DFT results

* one additional Ag atom in an amorphous SiO2 network carrying one OH group per six Si atoms, charge +1, mean over cells: r2SCAN (remark: not checked against measurements; the glass is a bond-switching model) ΔE‡ for 10 Å migration from the lowest-energy site 0.65 eV
* additional cadmium atom in the amorphous Si3N4 matrix, charge 0, mean over cells: r2SCAN (remark: not checked against measurements; a learned potential made the glass; the guest binds to a flaw of the glass in some cells; a lower path may be missing) ΔE‡ for 10 Å migration from the lowest-energy site 5.04 eV
* an extra Cu atom in amorphous La2Si2O7, charge +1, mean over cells: PBEsol on r²SCAN geometries (remark: not checked against measurements; a learned potential made the glass) ΔE‡ for 10 Å migration from the lowest-energy site 1.24 eV
* excess Ir atom dissolved in methylated organosilicate (SiCOH), one –CH3 per Si, charge +1, mean over cells: PBEsol on r²SCAN geometries (remark: not checked against measurements; the glass is a bond-switching model; a saddle is unconfirmed; a lower path may be missing) ΔE‡ for 10 Å migration from the lowest-energy site 2.60 eV
* interstitial Ir atom in phosphosilicate glass with P/Si ratio 1/8, charge 0, mean over cells: PBEsol on r²SCAN geometries (remark: not checked against measurements; the glass is a bond-switching model; a lower path may be missing) ΔE‡ for 10 Å migration from the lowest-energy site 2.65 eV
* an extra La atom in amorphous La2Si2O7, charge +3, mean over cells: r2SCAN (remark: not checked against measurements; a learned potential made the glass) ΔE‡ for 10 Å migration from the lowest-energy site 4.28 eV
* an extra Co atom in amorphous ZrSiO4, charge 0, mean over cells: HSE06 on r²SCAN geometries (remark: not checked against measurements; a learned potential made the glass; charge or spin leaves the guest in some cells) ΔE‡ for 10 Å migration from the lowest-energy site 1.51 eV
* additional nickel atom in the amorphous HfAl2O5 matrix, charge 0, mean over cells: HSE06 on r²SCAN geometries (remark: not checked against measurements; a learned potential made the glass; an electronic state is unsure) ΔE‡ for 10 Å migration from the lowest-energy site 1.92 eV
* an extra Mo atom in amorphous ZrSiO4, charge 0, mean over cells: r²SCAN+rVV10 on r²SCAN geometries (remark: not checked against measurements; a learned potential made the glass; charge or spin leaves the guest in some cells) ΔE‡ for 10 Å migration from the lowest-energy site 2.29 eV
* additional iridium atom in the amorphous GeO2 matrix, charge 0, mean over cells: DD-PBE0 on r²SCAN geometries (remark: not checked against measurements; a learned potential made the glass) ΔE‡ for 10 Å migration from the lowest-energy site 2.13 eV
* single Ir impurity in porous organosilicate glass (SiCOH) with methyl groups numbering two-thirds of the Si atoms, charge +1, mean over cells: PBEsol on r²SCAN geometries (remark: not checked against measurements; the glass is a bond-switching model; a lower path may be missing; a saddle is unconfirmed) ΔE‡ for 10 Å migration from the lowest-energy site 3.40 eV
* an extra Zr atom in hydrogenated amorphous silicon carbonitride (SiCN:H) with 39% H, charge 0, mean over cells: HSE06 on r²SCAN geometries (remark: not checked against measurements; the glass is a bond-switching model; a lower path may be missing) ΔE‡ for 10 Å migration from the lowest-energy site 5.53 eV